DFT results

monoclinic ReInSr2O6 (No. 14)
functional: r2SCAN meta-GGA
size of the spin moment per rhenium atom with spin-orbit interaction included: 0.88 Bohr magnetons
total ms (with SOC): 1.93 μB per formula unit